First-principles data

| Compound | Symmetry | System | Functional | Remark | Result |
|---|---|---|---|---|---|
| amorphous Ga-Zn oxide (Ga:Zn = 5:1) | - | Ga atom (bonded to 4 O; to 5 O without the defect; 2.70 Å from the defect) at an O vacancy (charge +2; the missing O was bonded to 3 Ga; nearest metals Ga at 2.0 Å, Ga at 2.1 Å, Ga at 2.7 Å, Ga at 2.9 Å and Ga at 3.3 Å) | DFT (r2SCAN) | such values missed their lab check; a learned potential made the glass; includes a lasting rearrangement of the glass; the sign means little, as η is near 1 | quadrupole coupling C_Q of ⁷¹Ga -16.7 MHz; field-gradient asymmetry η 0.94 |
| B1 MgO | - | manganese replacing magnesium, charge +2, spin 3/2, about Oh symmetry, nucleus: Mn with 6 O at 1.93 Å, part of the defect and with the most spin | hybrid DFT (HSE06) | transition-metal guests' couplings missed their lab check; the orbital term is left out, and may be large | isotropic ⁵⁵Mn hyperfine coupling a -122 MHz; axial ⁵⁵Mn hyperfine coupling b (A∥ = a + 2b) 0.00 MHz |
| TiSi2 (Strukturbericht C54), (113) twin boundary, Ta on Si site | - | Si-site substitution at a distance of 2.0 Å from the boundary plane, 0.72 nm² per solute atom, lattice parameters ordered a < b < c | DFT (r2SCAN) | not checked against measurements; the solute relaxes over 1 Å off that site | segregation energy from a substitutional site in bulk TiSi2 (negative if bound) -1.10 eV |
| reaction MoF5* + SiCl3* → MoF4* + SiCl3F* on tetragonal MoSi2(110) with a mixed Mo/Si termination | - | - | r²SCAN+rVV10//rev-vdW-DF2 | this method puts whole depositions too far uphill | reaction energy (each species adsorbed separately) -1.06 eV |
| 2H-MoTe2 (P63/mmc) with a substitutional Ta_Mo density of 5.4×10²⁰ cm⁻³ (4.17% of the Mo sublattice) | - | non-SOC calculation, bulk layered phase, ordered array of charge-neutral dopants, undoped lattice constants from r2SCAN+rVV10 | r²SCAN on r²SCAN+rVV10 geometries | the same calculation in HSE06 missed its lab check | optical effective mass (undoped host with as many holes in rigid bands) 1.25 m_e; unscreened plasma energy (undoped host with as many holes in rigid bands) 0.774 eV |
| indium phosphide (InP) | F-43m | Be_In at the In core of the Lomer edge dislocation, Burgers vector 1/2⟨110⟩, line along ⟨110⟩, glide plane (001), core structure: 5/7 ring, one defect per 16.7 Å of line | DFT (r2SCAN) | this method missed its lab check in Si; includes the potential of a charged line, which depends on the cell; the crystal between the cell's cores is strongly sheared | binding energy to the dislocation (positive if they attract, Fermi level 0.37 eV above the valence band) 0.90 eV; binding energy to the dislocation (positive if they attract, Fermi level 0.61 eV above the valence band) 0.42 eV |
| InF3 (01-12) surface | - | ligand transfer F* + B(CH3)3 → CH3* + BF(CH3)2, which hands CH3 to a top In atom (originally bonded to 6 F), surface unit cell of 1.17 nm² | RPBE//r²SCAN+rVV10 | r2SCAN+rVV10 missed its lab check on barriers; a more strongly bound state lies off this path | overall barrier (largest rise from any state to a later one, desorption included) 0.49 eV |
| bare TiN(100) | - | C atom (in C2H5; bonded to 2 H and C, and to Ti of the surface; one of 2 alike) of the adsorbed product of the step ZnEt* → Zn* + Et* (earlier: ZnEt2 dissociates at its bond to Et), coverage 0.86 per nm² | r²SCAN ΔSCF on r²SCAN+rVV10 geometries | not checked against measurements; the product may have lower forms | core-level C 1s binding-energy shift (relative to C bonded to 3 H and C in gaseous ZnEt2, after adding the adsorbate-free surface's work function) -4.34 eV; initial-state part of the C 1s shift (relative to C bonded to 3 H and C in gaseous ZnEt2, after adding the adsorbate-free surface's work function) -1.48 eV; final-state (screening) part of the C 1s shift (relative to C bonded to 3 H and C in gaseous ZnEt2, after adding the adsorbate-free surface's work function) -2.86 eV |